Within DFT (r2SCAN), Sc<sub>3</sub>Au<sub>2</sub>Zn [P-3m1] is found to have an average Sc Bader charge of 1.60 e, an average Au Bader charge of -1.95 e and an average Zn Bader charge of -0.91 e. Ru<sub>2</sub>AlGe [P4/mmm] was studied in DFT (r2SCAN), where its compression modulus equals 235 GPa. Ac<sub>3</sub>FeO<sub>6</sub> [Cmc2<sub>1</sub>] was studied in r²SCAN+U, where its spontaneous magnetization equals 0.33 T. Sc<sub>2</sub>MgPd<sub>2</sub>Zn<sub>2</sub> [C2/m] was studied in DFT (r2SCAN), where its atomic volume equals 17.4 Å³ per atom. TiAlGe [Cmcm] was studied in DFT (r2SCAN), where its average Ti Bader charge equals 1.10 e, its average Al Bader charge equals -0.01 e and its average Ge Bader charge equals -1.09 e. Within r²SCAN+rVV10, K2PdVSe4 [Fddd] is found to have a free-carrier plasma frequency of 1.40 eV, an RMS Fermi velocity of 1.78 ×10⁵ m/s, a λ × ρ<sub>0</sub> of 56.1 ×10⁻¹⁶ Ω m², a lowest Drude plasma frequency of 1.10 eV, a maximum Drude plasma frequency of 1.70 eV and a figure of merit ρλ along the optimal transport axis of 36.9 ×10⁻¹⁶ Ω m². LaY<sub>2</sub>GaC [P4/mmm] was studied in DFT (r2SCAN), where its CIELAB lightness equals 75, its CIELAB a* (+ red, − green) equals 1, its b* equals -2 and its chroma in the CIE L*a*b* colour space equals 3. Ti3AlO [Cmcm] was studied in DFT (r2SCAN), where its average Ti Bader charge equals 0.97 e, its average Al Bader charge equals -1.40 e and its average O Bader charge equals -1.50 e.